r²SCAN+rVV10 predicts that a-Se0.46Ge0.34Te0.2 (remark: a learned potential made the glass) has a ⟨Z*⟩ of Ge of 2.26 e, a ⟨Z*⟩ of Se of -1.42 e and a ⟨Z*⟩ of Te of -0.60 e. r²SCAN+rVV10 predicts that amorphous Zr74Si26 oxide (remark: a learned potential made the glass) has a ⟨Z*⟩ of O of -2.31 e, a ⟨Z*⟩ of Si of 3.68 e and a ⟨Z*⟩ of Zr of 4.99 e. r²SCAN+rVV10 predicts that a-Zn0.31Al0.3In0.26Ga0.13O1.34 (remark: a learned potential made the glass) has a ⟨Z*⟩ of Al of 2.79 e, a ⟨Z*⟩ of Ga of 2.87 e, a ⟨Z*⟩ of In of 3.15 e, a ⟨Z*⟩ of O of -1.99 e and a ⟨Z*⟩ of Zn of 2.09 e. r²SCAN+rVV10 gives amorphous Zr66Sc22Al6Nb6 oxide (remark: a learned potential made the glass) a ⟨Z*⟩ of Al of 3.12 e, a ⟨Z*⟩ of Nb of 5.88 e, a ⟨Z*⟩ of O of -2.53 e, a ⟨Z*⟩ of Sc of 3.90 e and a ⟨Z*⟩ of Zr of 5.17 e. r²SCAN+rVV10 gives amorphous Si56B25Ge10Li9 oxide (remark: a learned potential made the glass) a ⟨Z*⟩ of B of 2.21 e, a ⟨Z*⟩ of Ge of 3.21 e, a ⟨Z*⟩ of Li of 1.05 e, a ⟨Z*⟩ of O of -1.60 e and a ⟨Z*⟩ of Si of 3.22 e. r²SCAN+rVV10 predicts that amorphous Ge27Se50Te23 (remark: a learned potential made the glass) has a ⟨Z*⟩ of Ge of 2.35 e, a ⟨Z*⟩ of Se of -1.24 e and a ⟨Z*⟩ of Te of -0.04 e. r²SCAN+rVV10 predicts that a-Zn0.56In0.24Si0.2O1.32 (remark: a learned potential made the glass) has a ⟨Z*⟩ of In of 3.18 e, a ⟨Z*⟩ of O of -1.95 e, a ⟨Z*⟩ of Si of 3.23 e and a ⟨Z*⟩ of Zn of 2.10 e. r²SCAN+rVV10 predicts that amorphous silicon zirconium calcium aluminum oxynitride (Zr/(Si+Zr+Ca+Al) = 0.17, Ca/(Si+Zr+Ca+Al) = 0.1, Al/(Si+Zr+Ca+Al) = 0.09, N/(N+O) = 0.28) (remark: a learned potential made the glass) has a ⟨Z*⟩ of Al of 2.79 e, a ⟨Z*⟩ of Ca of 2.45 e, a ⟨Z*⟩ of N of -2.30 e, a ⟨Z*⟩ of O of -1.94 e, a ⟨Z*⟩ of Si of 3.26 e and a ⟨Z*⟩ of Zr of 4.44 e. r²SCAN+rVV10 gives a-Zr0.6Bi0.4O1.8 (remark: a learned potential made the glass) a ⟨Z*⟩ of Bi of 4.12 e, a ⟨Z*⟩ of O of -2.64 e and a ⟨Z*⟩ of Zr of 5.18 e. r²SCAN+rVV10 gives a-Si0.7Zn0.24Al0.06O1.73 (remark: a learned potential made the glass) a ⟨Z*⟩ of Al of 2.68 e, a ⟨Z*⟩ of O of -1.66 e, a ⟨Z*⟩ of Si of 3.20 e and a ⟨Z*⟩ of Zn of 1.95 e. r²SCAN+rVV10 gives amorphous In53Ge28Ga19 oxide (remark: a learned potential made the glass) a ⟨Z*⟩ of Ga of 2.99 e, a ⟨Z*⟩ of Ge of 3.43 e, a ⟨Z*⟩ of In of 3.29 e and a ⟨Z*⟩ of O of -2.00 e. r²SCAN+rVV10 gives amorphous Si54Mg27B10Ca9 oxynitride with 23% N (remark: a learned potential made the glass) a ⟨Z*⟩ of B of 2.03 e, a ⟨Z*⟩ of Ca of 2.41 e, a ⟨Z*⟩ of Mg of 2.05 e, a ⟨Z*⟩ of N of -2.08 e, a ⟨Z*⟩ of O of -1.80 e and a ⟨Z*⟩ of Si of 3.11 e. r²SCAN+rVV10 gives a-As0.36S0.33Se0.31 (remark: a learned potential made the glass) a ⟨Z*⟩ of As of 1.91 e, a ⟨Z*⟩ of S of -1.19 e and a ⟨Z*⟩ of Se of -0.99 e. r²SCAN+rVV10 predicts that a-Si0.7P0.3O2.15 (remark: a learned potential made the glass) has a ⟨Z*⟩ of O of -1.56 e, a ⟨Z*⟩ of P of 3.42 e and a ⟨Z*⟩ of Si of 3.35 e. r²SCAN+rVV10 gives amorphous Ge22Te55Se23 (remark: a learned potential made the glass) a ⟨Z*⟩ of Ge of 2.32 e, a ⟨Z*⟩ of Se of -1.64 e and a ⟨Z*⟩ of Te of -0.24 e. r²SCAN+rVV10 gives a-Hf0.71Al0.19Zr0.1O1.91 (remark: a learned potential made the glass) a ⟨Z*⟩ of Al of 3.00 e, a ⟨Z*⟩ of Hf of 4.92 e, a ⟨Z*⟩ of O of -2.40 e and a ⟨Z*⟩ of Zr of 4.99 e. r²SCAN+rVV10 gives a-In0.53Ga0.28Sn0.12Hf0.07O1.59 (remark: a learned potential made the glass) a ⟨Z*⟩ of Ga of 2.99 e, a ⟨Z*⟩ of Hf of 4.92 e, a ⟨Z*⟩ of In of 3.30 e, a ⟨Z*⟩ of O of -2.14 e and a ⟨Z*⟩ of Sn of 4.01 e. r²SCAN+rVV10 predicts that amorphous Ti52La48 oxide (remark: a learned potential made the glass) has a ⟨Z*⟩ of La of 4.31 e, a ⟨Z*⟩ of O of -2.54 e and a ⟨Z*⟩ of Ti of 4.60 e. r²SCAN+rVV10 predicts that amorphous hafnium barium oxynitride (Ba/(Hf+Ba) = 0.12, N/(N+O) = 0.41) (remark: a learned potential made the glass) has a ⟨Z*⟩ of Ba of 2.93 e, a ⟨Z*⟩ of Hf of 4.67 e, a ⟨Z*⟩ of N of -3.19 e and a ⟨Z*⟩ of O of -2.64 e. r²SCAN+rVV10 gives a-Sn0.57Si0.29W0.14O2.14 (remark: a learned potential made the glass) a ⟨Z*⟩ of O of -1.88 e, a ⟨Z*⟩ of Si of 3.51 e, a ⟨Z*⟩ of Sn of 4.03 e and a ⟨Z*⟩ of W of 5.20 e. r²SCAN+rVV10 predicts that amorphous Hf79Ta21 oxide (remark: a learned potential made the glass) has a ⟨Z*⟩ of Hf of 5.07 e, a ⟨Z*⟩ of O of -2.49 e and a ⟨Z*⟩ of Ta of 6.00 e. r²SCAN+rVV10 gives a-In0.38Sn0.36Zn0.26Ox (remark: a learned potential made the glass) a ⟨Z*⟩ of In of 3.29 e, a ⟨Z*⟩ of O of -2.10 e, a ⟨Z*⟩ of Sn of 4.01 e and a ⟨Z*⟩ of Zn of 2.18 e. r²SCAN+rVV10 predicts that a-Hf0.94Y0.06O1.97 (remark: a learned potential made the glass) has a ⟨Z*⟩ of Hf of 4.96 e, a ⟨Z*⟩ of O of -2.49 e and a ⟨Z*⟩ of Y of 3.95 e. r²SCAN+rVV10 predicts that a-Al0.92Sc0.08Ox (remark: a learned potential made the glass) has a ⟨Z*⟩ of Al of 2.77 e, a ⟨Z*⟩ of O of -1.88 e and a ⟨Z*⟩ of Sc of 3.48 e.